Relaxed structures from a DFT study of a free-standing (001) film of 10 cation layers cut from rutile (P42/mnm) TiO2; 2×2 cell, with 3 × (O added as a peroxide) on each face per 84 Å² cell

They can include metastable forms, forms that only their symmetry keeps from distorting, and reference structures, such as a clean host or a free molecule. Many lattices were held, and may come from another functional. Learned potentials proposed many of the starting structures, and made any amorphous part.

A film (86 O and 40 Ti atoms), relaxed in r2SCAN+rVV10:
126
Lattice="9.1678 0 0 0 9.1678 0 0 0 29.4" pbc="T T F"
O 6.046 0.526 7.019
O 1.456 5.129 7.023
O 5.952 5.099 7.001
O 1.314 1.289 7.905
O 5.7 1.59 7.943
O 3.318 3.161 7.92
O 7.959 3.16 7.935
O 1.105 6.191 7.95
O 5.671 6.177 7.936
O 3.283 7.844 7.929
O 7.959 7.766 7.939
Ti 0.1 4.492 8.149
Ti 4.603 4.476 8.137
Ti 4.689 9.066 8.152
Ti 0.054 9.141 8.267
Ti 2.343 2.223 9.115
Ti 7.076 6.938 9.246
Ti 7.038 2.431 9.273
Ti 2.488 6.961 9.27
O 8.221 5.435 9.441
O 3.609 5.456 9.432
O 3.684 0.867 9.473
O 8.217 0.868 9.454
O 1.006 3.693 9.462
O 5.563 3.711 9.466
O 0.956 8.274 9.523
O 5.581 8.277 9.479
O 1.367 1.392 10.908
O 5.976 1.412 10.928
O 3.231 3.173 10.9
O 7.812 3.172 10.886
O 1.372 5.994 10.922
O 5.946 5.981 10.916
O 3.22 7.76 10.893
O 7.802 7.753 10.892
Ti 4.594 0.102 11.037
Ti 0.021 0.025 11.13
Ti 0.019 4.647 11.065
Ti 4.563 4.589 11.066
Ti 2.286 2.32 12.23
Ti 6.85 2.303 12.301
Ti 2.283 6.861 12.275
Ti 6.811 6.855 12.258
O 3.673 0.897 12.422
O 8.253 0.902 12.438
O 0.899 3.691 12.409
O 5.494 3.696 12.409
O 3.668 5.48 12.419
O 8.253 5.476 12.416
O 0.91 8.272 12.441
O 5.487 8.284 12.413
O 1.385 1.391 13.88
O 5.974 1.401 13.871
O 3.193 3.191 13.875
O 7.774 3.192 13.883
O 1.387 5.977 13.864
O 5.968 5.984 13.873
O 3.197 7.776 13.867
O 7.776 7.783 13.881
Ti 4.562 4.584 14.036
Ti 9.157 4.567 14.012
Ti 4.595 9.128 13.969
Ti 9.161 9.163 14.046
Ti 2.265 2.286 15.233
Ti 2.283 6.879 15.232
Ti 6.894 6.888 15.238
Ti 6.853 2.293 15.263
O 3.696 0.901 15.377
O 8.265 0.91 15.402
O 0.903 3.683 15.38
O 5.486 3.689 15.387
O 3.677 5.492 15.378
O 8.267 5.487 15.378
O 0.9 8.261 15.381
O 5.481 8.273 15.378
O 5.978 1.401 16.841
O 3.205 3.193 16.841
O 7.777 3.212 16.824
O 1.388 5.972 16.814
O 5.975 5.981 16.841
O 3.184 7.795 16.82
O 7.764 7.788 16.842
Ti 4.572 0.079 16.914
O 1.414 1.381 16.85
Ti 9.162 0.058 17.014
Ti 4.605 4.579 17.034
Ti 9.157 4.6 17.003
Ti 2.322 6.852 18.135
Ti 2.322 2.349 18.208
Ti 6.926 2.341 18.218
Ti 6.896 6.853 18.173
O 8.264 0.914 18.339
O 0.891 3.656 18.346
O 8.269 5.513 18.343
O 3.708 0.88 18.375
O 5.485 3.669 18.354
O 3.683 5.517 18.35
O 0.869 8.236 18.384
O 5.467 8.261 18.361
O 1.388 5.914 19.74
O 1.405 1.3 19.79
O 5.984 1.354 19.764
O 3.19 3.207 19.773
O 7.78 3.204 19.776
O 5.953 5.928 19.79
O 3.129 7.826 19.783
O 7.738 7.835 19.85
Ti 4.652 9.081 19.863
Ti 0.097 8.982 20.032
Ti 0.027 4.473 20.095
Ti 4.543 4.554 20.144
Ti 2.273 6.816 20.991
Ti 2.212 2.219 21.104
Ti 6.773 2.26 21.107
Ti 6.954 6.701 21.079
O 8.465 1.209 21.333
O 3.907 1.251 21.33
O 1.007 3.624 21.338
O 5.576 3.658 21.343
O 3.561 5.546 21.345
O 8.251 5.488 21.332
O 0.87 8.049 21.343
O 5.379 8.182 21.286
O 2.838 0.87 22.242
O 7.377 0.911 22.25
O 5.815 7.437 22.399

A film (86 O and 40 Ti atoms), relaxed in r2SCAN+rVV10:
126
Lattice="9.1678 0 0 0 9.1678 0 0 0 29.3" pbc="T T F"
O 0.499 5.944 7.018
O 5.1 6.038 7.048
O 0.532 1.462 7.053
O 5.856 1.311 7.931
O 7.728 3.315 7.944
O 1.593 1.108 7.981
O 3.246 3.281 7.969
O 1.575 5.667 7.957
O 6.164 5.698 7.976
O 3.169 7.957 7.96
O 7.734 7.958 7.965
Ti 9.062 0.103 8.178
Ti 9.043 4.598 8.156
Ti 4.473 4.686 8.19
Ti 4.543 0.051 8.29
Ti 6.788 2.344 9.143
Ti 2.367 2.484 9.308
Ti 7.005 7.037 9.303
Ti 2.339 7.071 9.263
O 8.264 1.007 9.491
O 0.854 3.607 9.46
O 5.439 3.679 9.507
O 3.677 5.583 9.507
O 8.283 5.559 9.49
O 0.839 8.222 9.467
O 5.437 8.215 9.479
O 3.676 0.951 9.55
O 5.963 1.361 10.929
O 3.162 3.219 10.929
O 7.746 3.228 10.924
O 1.383 5.943 10.934
O 3.156 7.803 10.912
O 7.743 7.806 10.916
O 1.401 1.373 10.962
O 5.982 5.972 10.957
Ti 0.056 0.022 11.095
Ti 4.597 0.02 11.149
Ti 0.002 4.555 11.075
Ti 4.664 4.584 11.089
Ti 2.268 2.284 12.326
Ti 6.893 2.281 12.251
Ti 2.275 6.803 12.27
Ti 6.863 6.841 12.323
O 8.263 0.897 12.435
O 0.881 3.668 12.444
O 3.684 5.484 12.444
O 8.269 5.487 12.434
O 0.88 8.25 12.443
O 3.68 0.91 12.467
O 5.469 3.663 12.452
O 5.471 8.252 12.464
O 1.384 1.386 13.903
O 5.966 1.377 13.904
O 3.171 3.191 13.914
O 7.763 3.192 13.893
O 1.381 5.965 13.885
O 5.974 5.969 13.903
O 3.183 7.784 13.892
O 7.761 7.772 13.914
Ti 4.538 4.579 14.05
Ti 9.136 4.581 14.027
Ti 9.146 9.14 14.037
Ti 4.571 9.163 14.055
Ti 2.282 6.897 15.237
Ti 2.25 2.289 15.292
Ti 6.837 2.296 15.25
Ti 6.846 6.877 15.29
O 3.679 0.904 15.421
O 8.261 0.905 15.41
O 0.88 3.678 15.4
O 5.472 3.681 15.41
O 3.674 5.494 15.406
O 8.257 5.482 15.408
O 0.887 8.261 15.397
O 5.471 8.257 15.415
O 1.382 5.962 16.837
O 3.175 7.791 16.842
O 1.391 1.391 16.871
O 5.974 1.382 16.87
O 3.174 3.204 16.861
O 7.759 3.205 16.862
O 5.977 5.972 16.877
O 7.754 7.786 16.87
Ti 4.574 0.031 17.008
Ti 9.135 0.074 17.017
Ti 9.142 4.586 16.992
Ti 4.593 4.595 17.051
Ti 2.367 2.289 18.237
Ti 6.873 2.321 18.22
Ti 2.292 6.851 18.151
Ti 6.935 6.852 18.226
O 3.687 0.902 18.364
O 8.257 0.925 18.364
O 5.449 3.641 18.381
O 0.869 3.652 18.385
O 3.672 5.512 18.374
O 8.276 5.501 18.355
O 0.863 8.239 18.39
O 5.451 8.231 18.403
O 1.39 1.288 19.802
O 5.994 1.306 19.817
O 3.141 3.192 19.81
O 7.735 3.26 19.842
O 1.386 5.917 19.753
O 5.971 5.87 19.823
O 3.15 7.823 19.827
O 7.714 7.814 19.845
Ti 0.07 4.389 20.007
Ti 0.053 8.963 20.031
Ti 4.709 9.004 20.018
Ti 4.499 4.528 20.16
Ti 2.255 6.819 21.013
Ti 2.174 2.184 21.128
Ti 6.757 2.264 21.147
Ti 6.769 6.77 21.139
O 3.872 1.183 21.343
O 8.463 1.21 21.344
O 0.954 3.594 21.344
O 5.449 3.557 21.348
O 8.468 5.769 21.334
O 0.877 8.079 21.338
O 3.564 5.557 21.374
O 5.44 8.083 21.353
O 2.806 0.83 22.264
O 7.389 0.92 22.282
O 7.408 5.41 22.26

A film (86 O and 40 Ti atoms), relaxed in r2SCAN+rVV10:
126
Lattice="9.1678 0 0 0 9.1678 0 0 0 29.5" pbc="T T F"
O 3.519 8.618 6.98
O 0.524 6.005 7.135
O 5.082 5.956 7.135
O 1.268 1.328 8.046
O 3.269 3.226 8.041
O 7.869 3.252 8.043
O 5.959 1.382 8.052
O 1.594 5.64 8.051
O 6.166 5.675 8.062
O 3.087 7.864 8.09
O 7.739 7.992 8.056
Ti 4.657 0.174 8.307
Ti 4.483 4.612 8.289
Ti 9.076 4.653 8.274
Ti 9.138 0.063 8.404
Ti 2.249 2.32 9.242
Ti 6.89 2.404 9.292
Ti 6.966 7.061 9.37
Ti 2.354 6.963 9.507
O 5.436 8.206 9.544
O 3.66 0.952 9.594
O 0.891 3.673 9.608
O 5.486 3.67 9.614
O 3.683 5.526 9.618
O 8.272 5.568 9.597
O 0.832 8.215 9.599
O 8.257 0.965 9.652
O 1.385 1.364 11.04
O 5.97 1.365 11.041
O 3.188 3.208 11.033
O 7.766 3.218 11.04
O 1.412 5.993 11.004
O 3.166 7.789 11.021
O 7.741 7.805 11.013
O 5.972 5.963 11.057
Ti 4.612 0.019 11.21
Ti 0.022 4.528 11.157
Ti 4.628 4.542 11.191
Ti 0.02 0.028 11.264
Ti 2.313 2.294 12.354
Ti 6.859 2.279 12.384
Ti 2.283 6.805 12.445
Ti 6.861 6.822 12.393
O 3.681 0.893 12.546
O 0.9 3.684 12.544
O 3.684 5.485 12.545
O 8.289 5.495 12.534
O 5.471 8.258 12.546
O 8.253 0.904 12.575
O 5.482 3.662 12.564
O 0.888 8.248 12.568
O 1.381 1.385 14.009
O 5.969 1.386 14.007
O 3.185 3.195 13.997
O 7.768 3.195 14.005
O 1.395 5.972 13.994
O 5.977 5.967 14.003
O 3.186 7.777 13.994
O 7.769 7.775 14.024
Ti 4.575 -0.001 14.148
Ti 9.132 4.57 14.103
Ti 4.555 4.588 14.164
Ti 9.165 9.154 14.175
Ti 2.273 2.292 15.353
Ti 6.85 2.292 15.377
Ti 2.295 6.892 15.375
Ti 6.851 6.896 15.375
O 3.681 0.904 15.51
O 8.258 0.905 15.527
O 0.885 3.689 15.501
O 5.477 3.679 15.516
O 3.679 5.495 15.511
O 8.267 5.482 15.509
O 0.899 8.258 15.518
O 5.477 8.259 15.512
O 1.389 5.969 16.944
O 3.19 7.788 16.942
O 1.385 1.391 16.961
O 5.972 1.388 16.967
O 3.175 3.202 16.967
O 7.758 3.209 16.97
Ti 9.139 4.607 17.049
O 5.99 5.962 16.992
O 7.772 7.776 16.978
Ti 4.585 0.029 17.141
Ti 9.138 0.038 17.143
Ti 4.599 4.565 17.166
Ti 2.312 2.264 18.304
Ti 6.88 2.304 18.333
Ti 2.326 6.848 18.272
Ti 6.878 6.897 18.331
O 3.679 0.914 18.472
O 8.262 0.929 18.467
O 5.45 3.637 18.497
O 0.874 3.673 18.479
O 3.677 5.496 18.484
O 8.296 5.49 18.493
O 5.47 8.237 18.492
O 0.894 8.258 18.497
O 1.376 1.336 19.899
O 5.998 1.307 19.933
O 3.167 3.204 19.94
O 7.708 3.266 19.919
O 1.387 5.949 19.859
O 5.998 5.885 19.935
O 3.191 7.772 19.891
Ti 9.164 4.463 19.996
O 7.767 7.841 19.952
Ti 0.099 9.011 20.154
Ti 4.648 9.077 20.232
Ti 4.545 4.561 20.282
Ti 2.277 6.826 21.11
Ti 2.389 2.14 21.194
Ti 6.811 6.814 21.245
Ti 6.77 2.27 21.252
O 0.838 3.625 21.404
O 3.666 0.9 21.454
O 8.473 1.235 21.451
O 5.441 3.54 21.477
O 3.6 5.579 21.476
O 8.509 5.824 21.451
O 5.486 8.103 21.474
O 1 8.18 21.467
O 7.4 0.924 22.383
O 7.439 5.455 22.369
O 1.622 3.254 22.52

A film (86 O and 40 Ti atoms), relaxed in r2SCAN+rVV10:
126
Lattice="9.1678 0 0 0 9.1678 0 0 0 29.3" pbc="T T F"
O 7.705 4.043 7.043
O 3.22 4.075 7.011
O 3.121 8.644 7.043
O 3.498 2.998 7.95
O 5.849 6.014 7.934
O 7.854 7.885 7.921
O 5.883 1.328 7.959
O 1.208 1.407 7.951
O 8.058 2.981 7.971
O 1.207 6.009 7.957
O 3.466 7.579 7.967
Ti 4.566 4.699 8.148
Ti 4.477 0.102 8.182
Ti 9.062 4.68 8.169
Ti 9.115 0.03 8.281
Ti 6.821 6.954 9.132
Ti 2.093 2.236 9.255
Ti 6.682 2.208 9.296
Ti 2.129 6.737 9.295
O 3.581 0.897 9.5
O 8.213 0.898 9.539
O 0.943 3.735 9.458
O 5.558 3.72 9.45
O 3.607 5.46 9.481
O 8.158 5.479 9.481
O 0.951 8.305 9.471
O 5.485 8.303 9.497
O 1.361 1.419 10.904
O 5.946 1.411 10.919
O 3.222 3.193 10.925
O 1.358 5.999 10.909
O 5.938 5.997 10.915
O 3.193 7.76 10.95
O 7.803 7.78 10.92
O 7.792 3.174 10.953
Ti 9.144 4.52 11.087
Ti 4.612 4.575 11.068
Ti 4.581 9.078 11.08
Ti 9.145 9.147 11.14
Ti 6.886 6.851 12.242
Ti 2.364 2.302 12.262
Ti 6.879 2.305 12.313
Ti 2.323 6.878 12.317
O 3.679 0.89 12.435
O 0.912 3.694 12.435
O 5.497 3.693 12.436
O 3.679 5.475 12.426
O 8.267 5.48 12.427
O 5.501 8.272 12.444
O 8.255 0.895 12.458
O 0.913 8.272 12.455
O 1.383 1.392 13.884
O 5.972 1.4 13.903
O 3.198 3.196 13.876
O 7.775 3.191 13.895
O 1.391 5.979 13.906
O 5.974 5.979 13.887
O 3.191 7.768 13.898
O 7.787 7.778 13.894
Ti 0.007 0.008 14.046
Ti 4.571 0.021 14.042
Ti 0.01 4.582 14.03
Ti 4.589 4.61 14.021
Ti 2.269 2.298 15.228
Ti 6.872 6.911 15.242
Ti 6.859 2.31 15.278
Ti 2.271 6.881 15.286
O 3.677 0.908 15.397
O 8.264 0.901 15.41
O 0.902 3.688 15.389
O 5.482 3.69 15.393
O 3.686 5.489 15.402
O 8.266 5.489 15.404
O 0.903 8.269 15.408
O 5.483 8.27 15.402
O 1.386 1.391 16.836
O 3.191 3.208 16.827
O 5.979 1.399 16.858
O 7.773 3.204 16.858
O 1.394 5.987 16.869
O 5.969 5.971 16.856
O 3.193 7.783 16.866
O 7.769 7.781 16.859
Ti 4.61 0.028 17.044
Ti 4.562 4.591 16.987
Ti 9.144 4.669 17.012
Ti 9.115 9.156 16.999
Ti 2.301 2.274 18.142
Ti 6.943 2.281 18.215
Ti 2.382 6.876 18.232
Ti 6.823 6.854 18.216
O 3.673 0.928 18.364
O 8.28 0.91 18.356
O 0.888 3.678 18.387
O 5.476 3.667 18.381
O 3.678 5.479 18.352
O 8.261 5.511 18.362
O 0.893 8.256 18.392
O 5.485 8.26 18.375
O 5.972 1.305 19.815
O 1.412 1.381 19.757
O 7.753 3.189 19.793
O 3.205 3.262 19.816
O 5.977 5.961 19.782
O 3.171 7.771 19.794
O 1.334 5.917 19.874
O 7.806 7.838 19.875
Ti 0.067 4.385 20.026
Ti 4.778 4.497 20.005
Ti 0.164 9.035 20.006
Ti 4.521 9.115 20.154
Ti 2.324 2.291 21.009
Ti 6.791 2.2 21.119
Ti 2.209 6.804 21.148
Ti 6.879 6.971 21.154
O 8.477 1.198 21.335
O 0.932 3.54 21.332
O 5.523 3.571 21.342
O 3.877 5.774 21.347
O 5.44 8.128 21.347
O 1.049 8.268 21.345
O 3.599 0.996 21.365
O 7.936 5.306 21.367
O 7.404 0.813 22.233
O 2.823 5.444 22.287
O 8.251 6.38 22.289
